Calculated properties

compound  symmetry  method  formation energy [eV/atom]
yttrium indate  R3c  PBEsol  -2.6
AgTlSe2  R-3m  r2SCAN+D3(BJ)  -0.2
FrLiCuPo2  I-4m2  HSE06  -0.6
Hf2MoPd  Fm-3m  PET-OMat-S (machine-learned potential)  -0.4